Computed values

CdGa<sub>6</sub>GeAs<sub>8</sub> (Imm2) by r2SCAN -> modulus of elasticity in shear 40 GPa, elastic modulus (E) 100 GPa
Na<sub>2</sub>MgMn<sub>2</sub>P<sub>2</sub>F<sub>2</sub> (I4/mmm) by r2SCAN -> calculated density 3.48 g/cm3, signed distance to the hull of all other phases (positive above) 18 meV atom⁻¹, E<sub>coh</sub> per atom 3.84 eV atom⁻¹
NaCuMn<sub>2</sub>Se<sub>3</sub> (Cmcm), (010) facet by r2SCAN -> surface energy σ 0.38 J/m^2
ScCoNi<sub>3</sub>As<sub>4</sub> (P3m1) by r2SCAN+rVV10 (remark: the magnetic order is undecided) -> maximum atomic magnetic moment μ<sub>max</sub> 0.74 Bohr magnetons, magnetization 0.00 T, absolute value of the spin polarization at E<sub>F</sub> 0.00 %, lowest energy among non-FM spin configurations, referenced to FM -3.6 meV per magnetic atom
TaNiB (Pmmn), (102) facet, spin-paired calculation by r2SCAN -> surface energy σ 2.98 J/m^2
half-Heusler MgCuSb (F-43m), (110) facet by PBEsol -> surface energy σ 0.86 J/m^2
YBi<sub>2</sub>SbTe<sub>6</sub> (C2/m) by r2SCAN+rVV10 -> calculated density 6.70 g/cm3, signed distance to the hull of all other phases (positive above) 9 meV atom⁻¹, E<sub>coh</sub> per atom 3.31 eV atom⁻¹
ZrTi<sub>2</sub>Mn<sub>3</sub> (R3m) by r2SCAN -> formation enthalpy -0.09 eV atom⁻¹
NbTc2 (I4/mmm) by r2SCAN -> V/N 15.5 A^3/atom
BaZrSnO<sub>5</sub> (P4/nmm) by r2SCAN -> calculated density 3.42 g/cm3, signed distance to the hull of all other phases (positive above) 349 meV atom⁻¹, E<sub>coh</sub> per atom 5.76 eV atom⁻¹
Rh<sub>2</sub>Sn<sub>6</sub>Ge (P6<sub>3</sub>/mmc) by r2SCAN -> calculated density 7.76 g/cm3, signed distance to the hull of all other phases (positive above) 128 meV atom⁻¹, E<sub>coh</sub> per atom 3.96 eV atom⁻¹, electronic DOS g(E<sub>F</sub>) 0.46 per eV per atom
η-TiNi3 (P63/mmc) by PBEsol+DMFT at 600 K with a fixed double counting, paramagnetic -> charge gap of the paramagnetic DMFT solution 0.0 eV, mass renormalisation factor within DMFT 1.26, linear specific-heat coefficient γ (DMFT, per f.u.) 2.3 mJ/(mol K²), largest DMFT instantaneous local moment m<sub>inst</sub> along the spin quantisation axis 1.61 Bohr magnetons, maximum persistent local moment μ<sub>loc</sub> (one Cartesian component, paramagnetic DMFT) 0.05 Bohr magnetons
MgTi<sub>3</sub>O<sub>6</sub> (R-3) by r2SCAN -> modulus of elasticity in shear 92 GPa, elastic modulus (E) 238 GPa
KGa<sub>3</sub>Te<sub>8</sub>Cl<sub>12</sub> (R32) by r2SCAN+rVV10 -> net magnetization 0.00 μB per atom
Sr3CoTaO7 (I4mm) by r2SCAN+U (remark: the magnetic order is undecided) -> maximum atomic magnetic moment μ<sub>max</sub> 2.91 Bohr magnetons, magnetization 0.00 T
TlSbTe<sub>2</sub> (R-3m) by r2SCAN+rVV10 -> formation enthalpy -0.24 eV atom⁻¹
CsInCl<sub>3</sub> (Fm-3m) by HSEsol -> net magnetization 0.00 μB per atom
InSiS (R3m) by r2SCAN+rVV10 -> calculated density 3.86 g/cm3, signed distance to the hull of all other phases (positive above) 102 meV atom⁻¹, E<sub>coh</sub> per atom 3.88 eV atom⁻¹
NaCaOsReO<sub>6</sub> (P2<sub>1</sub>) by HSE06 -> net magnetization 0.00 μB per atom
YCoSi<sub>2</sub> (Cmcm), (111) facet, spin-paired calculation by r2SCAN -> work function 4.25 eV
Ga<sub>8</sub>Si (Pmma) by r2SCAN -> net magnetization 0.00 μB per atom
Mo<sub>2</sub>PdCu (Pmma) by r2SCAN -> calculated density 10.36 g/cm3, signed distance to the hull of all other phases (positive above) 54 meV atom⁻¹, E<sub>coh</sub> per atom 4.82 eV atom⁻¹, electronic DOS g(E<sub>F</sub>) 0.49 per eV per atom
RuV<sub>2</sub>O<sub>7</sub> (Pa-3) by r2SCAN+rVV10 -> maximum atomic magnetic moment μ<sub>max</sub> 1.07 Bohr magnetons, magnetization 0.15 T, absolute value of the spin polarization at E<sub>F</sub> 100 %, lowest energy among non-FM spin configurations, referenced to FM 61 meV per magnetic atom
Hg<sub>3</sub>(BH<sub>4</sub>)<sub>2</sub>Te<sub>2</sub> (C2) by HSE06 with spin-orbit coupling -> E<sub>g</sub>,dir − E<sub>g</sub> (HSE06+SOC) 0.00 eV, HSE06 band gap reduction due to spin-orbit coupling 0.17 eV
Sc<sub>2</sub>Re (P-3) by r2SCAN (remark: the magnetic order is undecided) -> maximum atomic magnetic moment μ<sub>max</sub> 0.45 Bohr magnetons, magnetization 0.12 T, absolute value of the spin polarization at E<sub>F</sub> 8 %, lowest energy among non-FM spin configurations, referenced to FM 0.0 meV per magnetic atom
TiRuTeO<sub>7</sub> (P2<sub>1</sub>2<sub>1</sub>2<sub>1</sub>) by r2SCAN+rVV10 -> V/N 10.9 A^3/atom
Cs<sub>3</sub>(TeO<sub>3</sub>)I (P3), (11-20) facet by r2SCAN -> surface energy σ 0.12 J/m^2
ScFeGe (P-62m) by r2SCAN -> modulus of elasticity in shear 73 GPa, elastic modulus (E) 181 GPa
PdHf2O5 (P212121) by r2SCAN -> formation enthalpy -2.85 eV atom⁻¹
HfC<sub>2</sub>O<sub>5</sub> (P-1), spin-paired calculation by r2SCAN+rVV10 -> formation enthalpy -2.12 eV atom⁻¹
Co<sub>3</sub>AuO<sub>6</sub> (C2/m) by HSE06 -> formation enthalpy -0.86 eV atom⁻¹
SrCuMn2O5 (Cmcm) by r2SCAN+U -> calculated density 4.89 g/cm3, signed distance to the hull of all other phases (positive above) 151 meV atom⁻¹